YSc2In2N5 (R3m) by PBE -> E_form -0.92 eV atom⁻¹
HfSn3O8 (P-4m2) by PBEsol (remark: doubtful: it includes the strain energy of another functional's geometry) -> E_form -2.16 eV atom⁻¹
Zr2Ta (P3m1) by optB88-vdW -> E_form 0.12 eV atom⁻¹
BeZnSeTe (P3m1) by PBE -> E_form -0.47 eV atom⁻¹
ZnIn2O4 (I4/mmm) by MACE-MPA-0 (machine-learned potential) -> E_form -1.16 eV atom⁻¹
ZnSe (P4/nmm) by PBE+D3(BJ) -> E_form -0.49 eV atom⁻¹; vs measured: ZnSe (F-43m): formation enthalpy -170.3 kJ/mol, or -0.8825 eV/atom
SnSi3O8 (C2) by r2SCAN (remark: doubtful: it includes the strain energy of another functional's geometry) -> E_form -2.64 eV atom⁻¹
Hf2TiN3 (C2/c) by PET-OMAD-S (machine-learned potential) -> E_form -1.93 eV atom⁻¹
LaLuO3 (P3m1) by PBE -> E_form -3.36 eV atom⁻¹
LiFe3F7 (C2/c) by PBE+U -> E_form -2.60 eV atom⁻¹
Hf3SnO8 (Fmm2) by SevenNet-0 (machine-learned potential) -> E_form -3.05 eV atom⁻¹
Ti4PdPt3Si4 (P-43m) by PBEsol -> E_form -0.92 eV atom⁻¹
pilsenite (Bi4Te3) by LAK (remark: doubtful: it includes the strain energy of another functional's geometry) -> E_form -0.04 eV atom⁻¹
Ni4TiSi3 (R3) by PBE -> E_form -0.46 eV atom⁻¹
TiRu3O8 (C2/m) by r2SCAN -> E_form -1.70 eV atom⁻¹
HfZr4Ti3Si8 (Pm) by LDA (remark: doubtful: it includes the strain energy of another functional's geometry) -> E_form -0.91 eV atom⁻¹